Simulation summary

InCl$_{3}$ on 1 ML fcc-site H preadsorbed on Ru(0001), intact molecule, surface coverage 0.99 nm^-2 by rev-vdW-DF2 => shortest In-Ru bond length between adsorbate and surface 2.94 Å
adsorbed (CH3)3In on a bare RuAl(110) surface, intact molecule, surface coverage 1.00 nm^-2 by r2SCAN+rVV10 (remark: at best metastable, as a reacted form is lower in r2SCAN+rVV10) => shortest In-Ru bond length between adsorbate and surface 3.00 Å, shortest In-Al bond length between adsorbate and surface 2.68 Å, shortest C-Ru bond length between adsorbate and surface 2.46 Å, shortest H-Ru bond length between adsorbate and surface 2.05 Å, largest change in In-C bond length on adsorption 0.092 Å, largest change in C-H bond length on adsorption 0.031 Å